Calculated properties

θ-Al2O3, defect pair of Mg on the Al site and F on the O site, charge +1, spin 1/2, on the O site with 3 Al at a mean 1.83 Å and the Al site with 6 O at a mean 1.93 Å, about C1 symmetry, nucleus: O with 3 Al at 1.76 to 1.89 Å, 2.95 Å from the atom with the most spin by HSE06 (remark: HSE06, which gave the structure, may spread the hole too far) → integrated p spin density inside the atomic PAW sphere 0.033 electrons